First-principles data

compound, case, method, remark, principal ⁷⁵As hyperfine value (smallest in size) [MHz], principal ⁷⁵As hyperfine value (middle in size) [MHz], principal ⁷⁵As hyperfine value (largest in size) [MHz]
GaAs (gallium arsenide), "Ti at an interstitial site (Tiᵢ), charge +2, spin 1, about C3v symmetry, nucleus: As with 4 Ga at 2.38 to 2.47 Å, 5.05 Å from the atom with the most spin, mean of 3 alike", HSE06, the isotropic part lacks core polarization; in a test radical the isotropic part was over 25% off the all-electron value, 10.6, 11.2, 11.4